DFT results

Formula & Symmetry & System & Theory & Nearest-neighbor distance of F at the dislocation core, charge state +1 [Å] & Löwdin charge on F at the dislocation core in charge state +1 [e] & Separation between the most favourable binding site and the centre of the dislocation core in charge state +1 [Å] & Excess Voronoi cell volume in the defect-free core at its preferred segregation site (charge state +1) [%] \\
\hline
hexagonal SiC & No. 186 & fluorine interstitial at the 30-degree Si-core basal-plane Shockley partial, 4H polytype, Burgers vector 1/3⟨1-100⟩, line along ⟨11-20⟩, glide plane (0001), core structure: glide set, with its core atoms paired along the line, one defect per 12.3 Å of line & r2SCAN meta-GGA & 1.66 & -0.41 & 0.3 & 5.3 \\